Computed values

At the r2SCAN on HSE06 geometries level, Bi(Si) in sinoite (Si₂N₂O) (charge 0, spin 1/2, about C1 symmetry, nucleus: Si with 1 O at 1.61 Å and 3 N at 1.68 to 1.75 Å, 4.83 Å from the atom with the most spin) (remark: the isotropic part lacks core polarization) shows an A_iso(²⁹Si) of 7.33 MHz and a ²⁹Si anisotropic hyperfine parameter b (with A∥ = a + 2b) of -1.32 MHz.
According to HSE06, the Si(Hf)-Liᵢ complex in baddeleyite-type HfO₂ (charge 0, spin 1/2, about C1 symmetry, nucleus: Si with 3 O at 1.64 to 1.67 Å and 1 Li at 2.36 Å, part of the defect and with the most spin) (remark: this charge is never the stable one; the isotropic part lacks core polarization) has an A_iso(²⁹Si) of -1320 MHz and a ²⁹Si anisotropic hyperfine parameter b (with A∥ = a + 2b) of -62.5 MHz.
According to PBEsol on HSE06 geometries, the Ga(Si)-Liᵢ complex in low quartz (SiO₂) (charge -1, spin 1/2, about C1 symmetry, nucleus: Si with 4 O at 1.58 to 1.64 Å, 3.39 Å from the atom with the most spin) (remark: this charge is never the stable one; the isotropic part lacks core polarization) has an A_iso(²⁹Si) of -20.3 MHz and a ²⁹Si anisotropic hyperfine parameter b (with A∥ = a + 2b) of -0.52 MHz.
At the r2SCAN on HSE06 geometries level, the Ge(Si)-P(Si) complex in β-Si₃N₄ (charge 0, spin 1/2, about C1 symmetry, nucleus: Si with 4 N at 1.72 to 1.74 Å, 5.93 Å from the atom with the most spin) (remark: this charge is never the stable one; the isotropic part lacks core polarization) shows an A_iso(²⁹Si) of -29.7 MHz and a ²⁹Si anisotropic hyperfine parameter b (with A∥ = a + 2b) of -1.56 MHz.
According to DD-PBE0 on HSE06 geometries, Pt on Si's site in 3C-SiC in F-43m (3C polytype, charge +1, spin 1/2, about C1 symmetry, nucleus: Si with 4 C at 1.88 Å, 3.1 Å from the atom with the most spin) (remark: the isotropic part lacks core polarization) has an A_iso(²⁹Si) of 11.9 MHz and a ²⁹Si anisotropic hyperfine parameter b (with A∥ = a + 2b) of 0.26 MHz.
At the PBEsol on HSE06 geometries level, Au on Si's site next to Bi on Si's site in diamond cubic Si in Fd-3m (charge +1, spin 3/2, about C3v symmetry, nucleus: Si with 3 Si at 2.34 Å and 1 Bi at 2.62 Å, 4.41 Å from the atom with the most spin, mean of 3 alike) (remark: the ground state is unsure; not a gapped ground state in this method; the isotropic part lacks core polarization) shows an A_iso(²⁹Si) of -2.13 MHz and a ²⁹Si anisotropic hyperfine parameter b (with A∥ = a + 2b) of -2.15 MHz.
At the PBEsol on HSE06 geometries level, Fe(Si) in zinc-blende Si₀.₅Ge₀.₅ (an ordered alloy, charge 0, spin 2, about C3v symmetry, nucleus: Si with 4 Ge at 2.40 to 2.42 Å, 3.92 Å from the atom with the most spin, mean of 3 alike) (remark: not a gapped ground state in this method; the isotropic part lacks core polarization) shows an A_iso(²⁹Si) of -4.82 MHz and a ²⁹Si anisotropic hyperfine parameter b (with A∥ = a + 2b) of -0.82 MHz.
At the PBEsol on HSE06 geometries level, N(O) in zircon (ZrSiO₄) (charge +3, spin 1, about C1 symmetry, nucleus: Si with 4 O at 1.58 to 1.77 Å, 2.41 Å from the atom with the most spin) (remark: this charge is never the stable one; a lower, rearranged state exists; the isotropic part lacks core polarization) shows an A_iso(²⁹Si) of -24.0 MHz and a ²⁹Si anisotropic hyperfine parameter b (with A∥ = a + 2b) of -2.53 MHz.
At the HSE06 level, the Si(Al)-Nᵢ complex in 2H-AlN (charge +1, spin 1/2, about Cs symmetry, nucleus: Si with 4 N at 1.70 to 1.76 Å, part of the defect, 1.7 Å from the atom with the most spin) (remark: the isotropic part lacks core polarization) shows an A_iso(²⁹Si) of 19.9 MHz and a ²⁹Si anisotropic hyperfine parameter b (with A∥ = a + 2b) of 0.82 MHz.
At the r2SCAN on HSE06 geometries level, Hf on Al's site next to Si on Al's site in α-Al2O3 in R-3c (charge +1, spin 1/2, about C3 symmetry, nucleus: Si with 3 O at 1.68 Å, part of the defect and with the most spin) (remark: this charge is never the stable one; the isotropic part lacks core polarization) shows an A_iso(²⁹Si) of -1329 MHz and a ²⁹Si anisotropic hyperfine parameter b (with A∥ = a + 2b) of -48.3 MHz.
According to r2SCAN on HSE06 geometries, the Si(B)-Si(B) complex in BN in F4̄3m (charge +1, spin 1/2, about C2v symmetry, nucleus: Si with 4 N at 1.70 to 1.73 Å, part of the defect and with the most spin, mean of 2 alike) (remark: the isotropic part lacks core polarization) has an A_iso(²⁹Si) of -66.7 MHz and a ²⁹Si anisotropic hyperfine parameter b (with A∥ = a + 2b) of -23.5 MHz.
According to HSE06, Sn(Hf) in zircon-type HfSiO₄ (charge -1, spin 1/2, about D2d symmetry, nucleus: Si with 4 O at 1.61 to 1.63 Å, 3.02 Å from the atom with the most spin, mean of 2 alike) (remark: this charge is never the stable one; the isotropic part lacks core polarization) has an A_iso(²⁹Si) of 2.95 MHz and a ²⁹Si anisotropic hyperfine parameter b (with A∥ = a + 2b) of -0.77 MHz.
According to HSE06, the Si(La)-Oᵢ complex in hexagonal La₂O₃ in P3̄m1 (charge +2, spin 1/2, about Cs symmetry, nucleus: Si with 4 O at 1.65 to 1.68 Å, part of the defect, 2.96 Å from the atom with the most spin) (remark: the isotropic part lacks core polarization) has an A_iso(²⁹Si) of 1.33 MHz and a ²⁹Si anisotropic hyperfine parameter b (with A∥ = a + 2b) of -0.42 MHz.